DFT results

| Compound | System | Functional | Remark | Result |
|---|---|---|---|---|
| mono-Cl-terminated Si(100)-(2×1) (one Cl bonded to each dimer atom) | etch step (*Si)GeCl3 + HCl(g) → *SiH + GeCl4(g) (HCl breaking the last Ge-Si back bond; once the site has reacted with 2 Cl2; Ge in place of the reacting Si atom), 1.18 nm² cell | transition-state theory on HSE06-D3(BJ)//r2SCAN+rVV10 | r2SCAN+rVV10 missed its lab check on barriers; includes the strain of a crowded layer | log10 of the rate of passing over the activation barrier in s⁻¹ per available site, gas reactant at 1 Torr, 25 °C -0.4; log10 of the rate of passing over the activation barrier in s⁻¹ per available site, gas reactant at 1 Torr, 250 °C 1.5; log10 of the rate of passing over the activation barrier in s⁻¹ per available site, gas reactant at 1 Torr, 600 °C 2.7; log10 of the rate coefficient in s⁻¹ for crossing the activation barrier from an intermediate, 25 °C -0.4; log10 of the rate coefficient in s⁻¹ for crossing the activation barrier from an intermediate, 250 °C 4.4; log10 of the rate coefficient in s⁻¹ for crossing the activation barrier from an intermediate, 600 °C 6.9 |
| α-cristobalite SiO2(101) slab terminated by 4.9 single Si–OH groups per nm² of surface | etch step (*O)3Si(CH3) + H(g) → (*O)3Si(CH2•) + H2(g) (H• taking H), 1.63 nm² cell | transition-state theory on RPBE//r2SCAN+rVV10 | r2SCAN+rVV10 missed its lab check on barriers; semilocal DFT tends to lower or remove radicals' barriers | log₁₀[r(1 Torr, 25 °C)/s⁻¹] for reaction from the gas phase (r per free site) 1.2; log₁₀[r(1 Torr, 250 °C)/s⁻¹] for reaction from the gas phase (r per free site) 2.9; log₁₀[r(1 Torr, 600 °C)/s⁻¹] for reaction from the gas phase (r per free site) 4.0 |
| (2×1)-reconstructed Si0.5Ge0.5(100) surface with each dimer atom terminated by one hydrogen atom | etch step (*Ge)2(*GeH)Si(OH) + H2O(g) → (*Ge)2Si(OH)2 + *GeH2 (H2O breaking the Si-Ge dimer bond), at the Si that starts bonded to O at 1.66, Ge at 2.39, Ge at 2.39 and Ge at 2.46 Å, whose 2.46 Å bond breaks, 1.22 nm² cell | transition-state theory on HSE06-D3(BJ)//r2SCAN+rVV10 | r2SCAN+rVV10 missed its lab check on barriers; one random arrangement of the alloy | log₁₀[r(1 Torr, 25 °C)/s⁻¹] for reaction from the gas phase (r per free site) -11.7; log₁₀[r(1 Torr, 250 °C)/s⁻¹] for reaction from the gas phase (r per free site) -5.8; log₁₀[r(1 Torr, 600 °C)/s⁻¹] for reaction from the gas phase (r per free site) -2.5; log10 of the rate constant in s⁻¹ for reaction from the adsorbed state at 25 °C -8.3; log10 of the rate constant in s⁻¹ for reaction from the adsorbed state at 250 °C 0.4; log10 of the rate constant in s⁻¹ for reaction from the adsorbed state at 600 °C 5.0 |